Computed values

| formula | symmetry | system | functional | result |
|---|---|---|---|---|
| MnAlTaO6 | P42nm | - | HSE | theoretical minimum direct energy gap 2.47 eV; ρ_calc 6.71 g cm⁻³; decomposition energy (negative if stable) 34 meV/atom |
| YAuF6 | C2/c | - | r²SCAN | cell volume per atom 15.6 Å^3/atom |
| Cu3ZnTe4 | Cm | (100) surface | r²SCAN+rVV10 | surface energy 0.48 J m-2 |
| RbKBa5MgFe4W2O19 | P3m1 | - | r²SCAN | ρ_calc 5.85 g cm⁻³; decomposition energy (negative if stable) 25 meV/atom; atomization energy per atom 5.59 eV per atom |